We ran N12-SX on the (100) facet of SnMgBaAs₂ (Cmc2₁, orthorhombic) (9.1 Å film) (remark: doubtful: this k-mesh is coarse for a metal) and found that its electron affinity is 2.25 eV.

When a 2D sheet of GeO (Imm2, orthorhombic) (2 layers) is calculated with r2SCAN+rVV10, the electron affinity is 3.13 eV.